First-principles data

* BaIn4Sn2 (Cmmm): r2SCAN plasma energy 4.59 eV, root-mean-square Fermi velocity 7.35 ×10⁵ m/s, resistivity–mean free path product (ρλ) 18.7 ×10⁻¹⁶ Ω m², minimum plasma frequency 3.97 eV, largest principal value of ω_p 5.59 eV, ρλ product along the best axis 13.7 ×10⁻¹⁶ Ω m²
* BaPdZn2 (R-3m): r2SCAN plasma energy 4.77 eV, root-mean-square Fermi velocity 6.34 ×10⁵ m/s, resistivity–mean free path product (ρλ) 15.4 ×10⁻¹⁶ Ω m², minimum plasma frequency 2.64 eV, largest principal value of ω_p 5.54 eV, ρλ product along the best axis 12.1 ×10⁻¹⁶ Ω m²
* molybdenum boron carbide (Cmcm): r2SCAN plasma energy 4.84 eV, root-mean-square Fermi velocity 5.08 ×10⁵ m/s, resistivity–mean free path product (ρλ) 11.3 ×10⁻¹⁶ Ω m², minimum plasma frequency 3.14 eV, largest principal value of ω_p 5.56 eV, ρλ product along the best axis 8.76 ×10⁻¹⁶ Ω m²
* Ba4Au9Al13 (P-6m2): r2SCAN plasma energy 3.65 eV, root-mean-square Fermi velocity 5.07 ×10⁵ m/s, resistivity–mean free path product (ρλ) 19.8 ×10⁻¹⁶ Ω m², minimum plasma frequency 2.48 eV, largest principal value of ω_p 5.26 eV, ρλ product along the best axis 10.0 ×10⁻¹⁶ Ω m²
* NbCo4Ga3 (R-3m): r2SCAN plasma energy 2.98 eV, root-mean-square Fermi velocity 3.38 ×10⁵ m/s, resistivity–mean free path product (ρλ) 20.6 ×10⁻¹⁶ Ω m², minimum plasma frequency 2.42 eV, largest principal value of ω_p 3.23 eV, ρλ product along the best axis 17.3 ×10⁻¹⁶ Ω m²
* CrZn5 (Cmmm): r2SCAN plasma energy 4.73 eV, root-mean-square Fermi velocity 6.07 ×10⁵ m/s, resistivity–mean free path product (ρλ) 14.4 ×10⁻¹⁶ Ω m², minimum plasma frequency 4.33 eV, largest principal value of ω_p 5.28 eV, ρλ product along the best axis 12.6 ×10⁻¹⁶ Ω m²
* Pd13Si2 (P-1): r2SCAN plasma energy 3.87 eV, root-mean-square Fermi velocity 4.04 ×10⁵ m/s, resistivity–mean free path product (ρλ) 14.6 ×10⁻¹⁶ Ω m², minimum plasma frequency 3.58 eV, largest principal value of ω_p 4.06 eV, ρλ product along the best axis 13.4 ×10⁻¹⁶ Ω m²
* KCoOsP2 (I-4m2): r2SCAN plasma energy 2.78 eV, root-mean-square Fermi velocity 4.15 ×10⁵ m/s, resistivity–mean free path product (ρλ) 27.7 ×10⁻¹⁶ Ω m², minimum plasma frequency 1.18 eV, largest principal value of ω_p 3.30 eV, ρλ product along the best axis 20.3 ×10⁻¹⁶ Ω m²